DFT results

When V12WSn3 [Pmmm, #47] is calculated with r²SCAN, the nearest neighbours (V–V) is 2.31 Å, the nearest neighbours (V–W) is 2.65 Å and the nearest neighbours (V–Sn) is 2.75 Å.

We ran r²SCAN on ScMgAu2 [Fm-3m, #225] and found that its interband ε2 (0.5 eV) is 105, its interband ε2 (0.75 eV) is 39, its interband ε2 (1 eV) is 14, its interband ε2 (1.25 eV) is 7.5, its interband ε2 (1.5 eV) is 5.1 and its interband ε2 (2 eV) is 5.2.

We ran r²SCAN on Nb4Cr5MnFe2 [Amm2, #38] and found that its site moments (Mn) is -2.49 μB.

When Pd9AuAl2 [P4/mmm, #123] is calculated with r²SCAN, the mean Bader basin volume (Pd) is 16.3 Å³, the mean Bader basin volume (Au) is 17.3 Å³ and the mean Bader basin volume (Al) is 7.1 Å³.

When Ni2CuGe4 [R-3m, #166] is calculated with r²SCAN, the interband ε2 (0.5 eV) is 81, the interband ε2 (0.75 eV) is 37, the interband ε2 (1 eV) is 27, the interband ε2 (1.25 eV) is 31, the interband ε2 (1.5 eV) is 28 and the interband ε2 (2 eV) is 19.

When La8GaAl2 [C2/m] is calculated with r²SCAN, the unscreened plasma energy of free electrons is 2.11 eV, the least unscreened plasma energy over polarisations is 2.01 eV, the lowest plasmon is 11.47 eV, the plasmonic quality −ε1/ε2 at 633 nm is 0.32, the sunlight absorbed by an opaque piece is 35 % and the daylight through a 10 nm film is 18 %.

We ran r²SCAN on La4Au [I4/mmm, #139] and found that its elastic constant (C11) is 66.3 GPa, its elastic constant (C12) is 15.5 GPa, its elastic constant (C13) is 29.4 GPa, its elastic constant (C33) is 49.4 GPa, its elastic constant (C44) is 26.3 GPa and its elastic constant (C66) is 14.7 GPa.

When NbVSe4 [P-6m2] is calculated with r2SCAN+rVV10, the shear modulus is 24.1 GPa, the Young's modulus is 61.0 GPa, the Poisson ratio is 0.26, the density is 5.88 g/cm³, the hydrostatic bulk modulus is 35.0 GPa and the universal anisotropy index is 4.5.

We ran r2SCAN shifted to the HSE06 gap on Pr2PuN4 [Pbam, #55] and found that its refractive index at 589 nm (along a) is 3.17, its refractive index at 589 nm (along b) is 3.24 and its refractive index at 589 nm (along c) is 3.58.

When Sc4Sb2TeSe [P2/m, #10] is calculated with r²SCAN, the colour CIELAB (L*) is 65, the colour CIELAB (a*) is 0.00, the colour CIELAB (b*) is -2 and the colour CIELAB (C*) is 2.

We ran r2SCAN+rVV10 on K2PtBr4 [P4/mmm, #123] and found that its electron density of states mass is 1.0 m_e, its effective density of conduction states at 300 K is 2.5e+19 per cm³, its distance to the next conduction band is 3.71 eV, its hole mass is 4.0 m_e, its hole density of states mass is 6.9 m_e and its effective density of valence states at 300 K is 4.6e+20 per cm³.

When CuNiS2 [P-4m2, #115] is calculated with r²SCAN, the field gradient Vzz (Cu) is -0.90 ×10²¹ V/m², the field gradient's asymmetry (Cu) is 0.00, the quadrupole coupling size (Cu) is 4.76 MHz, the highest NQR line (Cu) is 2.38 MHz, the field gradient Vzz (Ni) is -0.52 ×10²¹ V/m² and the field gradient's asymmetry (Ni) is 0.21.

When IrZn4Ga [C2/c, #15] is calculated with r²SCAN, the states at the Fermi level per eV per atom of its element (Ir 5d) is 0.23, the states at the Fermi level per eV per atom of its element (Zn 3d) is 0.004, the states at the Fermi level per eV per atom of its element (Ga 4s) is 0.019 and the states at the Fermi level per eV per atom of its element (Ga 4p) is 0.20.

When NbF4 [I4/mmm] is calculated with r2SCAN+rVV10, the electron density of states mass is 4.8 m_e, the effective density of conduction states at 300 K is 2.6e+20 per cm³, the distance to the next conduction band of its spin is 0.00 eV, the hole mass is 5.6 m_e, the hole density of states mass is 13 m_e and the effective density of valence states at 300 K is 1.1e+21 per cm³.

When Sc2SnSe4 [Cmcm, #63] is calculated with r²SCAN, the mean Bader basin volume (Sc) is 10.9 Å³, the mean Bader basin volume (Sn) is 23.4 Å³ and the mean Bader basin volume (Se) is 31.5 Å³.

When BaNi2Cu [R-3m, #166] is calculated with r²SCAN, the electrons per atom (filled shells, Ba 5p) is 6.0, the band centre from the Fermi level (filled shells, Ba 5p) is -13.82 eV, the electrons per atom (filled shells, Ni 3d) is 9.0, the band centre from the Fermi level (filled shells, Ni 3d) is -1.56 eV, the electrons per atom (filled shells, Cu 3d) is 9.8 and the band centre from the Fermi level (filled shells, Cu 3d) is -2.98 eV.

We ran r²SCAN on Na2CaP2O7 [P-1, #2] and found that its shear modulus is 27.8 GPa, its Young's modulus is 70.3 GPa, its Poisson ratio is 0.27, its density is 2.74 g/cm³, its hydrostatic bulk modulus is 49.3 GPa and its universal anisotropy index is 1.0.

We ran GW (G0W0@r2SCAN) on CdIn2Se4 [I-42m, #121] and found that its calculated least direct gap is 1.93 eV, its quasiparticle weight at valence top is 0.76, its quasiparticle weight at conduction bottom is 0.80, its calculated band gap with spin-orbit coupling is 1.82 eV and its calculated least direct gap with spin-orbit coupling is 1.82 eV. As measured, CdIn2Se4 (α, P-42m) has a smallest direct gap of 1.65 eV (thermoreflectance) and a band gap of 1.55 eV (indirect, photoconductivity).

We ran r²SCAN on ZrNi9Sb2 [P4/mmm] and found that its interband ε2 (3 eV) is 16 and its interband ε2 (5 eV) is 7.8.

When Ca3Ga3Si2 [Cmcm] is calculated with r²SCAN, the mean interband ε2 from 800 to 2500 nm is 19.

When LiGa(SeO3)2 [I-42d, #122] is calculated with HSE, the calculated band gap is 6.12 eV.

When HfCoRu2B [P4/mmm] is calculated with r²SCAN, the states at the Fermi level is 0.40 per eV per atom.

When CmB3O6 [C2/c] is calculated with r²SCAN, the nearest neighbours (B–O) is 1.33 Å and the nearest neighbours (Cm–O) is 2.36 Å.

We ran r²SCAN on Ti4GaAs [P4/mcc, #124] and found that its shear modulus is 92.1 GPa, its Young's modulus is 225 GPa, its Poisson ratio is 0.22, its density is 5.76 g/cm³, its hydrostatic bulk modulus is 134 GPa and its universal anisotropy index is 0.17.

When IrPd2Ga8 [C2/m, #12] is calculated with r²SCAN, the interband ε2 (3 eV) is 16 and the interband ε2 (5 eV) is 9.2.

When C8H4F3N [P21/c, #14] is calculated with r2SCAN+rVV10, the nearest neighbours (C–H) is 1.08 Å, the nearest neighbours (C–N) is 1.16 Å, the nearest neighbours (C–F) is 1.35 Å and the nearest neighbours (C–C) is 1.38 Å.

When Sr2Fe2OS2F2 [I4/mmm] is calculated with r2SCAN shifted to the HSE06 gap, the onset of direct absorption at 1 per μm is 3.25 eV, the calculated onset above band gap is 0.23 eV, the onset of direct absorption at 10 per μm is 3.31 eV, the direct absorption at 589 nm is 0.00 per μm and the efficiency of an ideal solar cell 0.5 μm thick by direct absorption is 2.1 %.

When La6C2O3N [C2/m, #12] is calculated with r²SCAN, the electrons per atom (filled shells, La 5d) is 1.6, the band centre from the Fermi level (filled shells, La 5d) is -2.45 eV, the electrons per atom (filled shells, La 4f) is 0.2, the band centre from the Fermi level (filled shells, La 4f) is -2.26 eV, the electrons per atom (filled shells, C 2p) is 3.1 and the band centre from the Fermi level (filled shells, C 2p) is -1.15 eV.

When Fe6O5F7 [P1, #1] is calculated with r2SCAN+U, the hole mass (at 20° from [11−1]) is 42 m_e.

We ran r²SCAN on Ag3CrS4 [Pmn21, #31] and found that its electrons per atom (filled shells, Ag 4d) is 9.7, its band centre from the Fermi level (filled shells, Ag 4d) is -3.69 eV, its electrons per atom (filled shells, Cr 3d) is 4.9, its band centre from the Fermi level (filled shells, Cr 3d) is -2.88 eV, its electrons per atom (filled shells, S 3p) is 4.7 and its band centre from the Fermi level (filled shells, S 3p) is -3.36 eV.

When Ti6FeCo [Amm2, #38] is calculated with r²SCAN, the states at the Fermi level is 0.98 per eV per atom.

We ran r2SCAN+rVV10 on Pb2CeS4 [Pbam, #55] and found that its calculated band gap is 0.72 eV.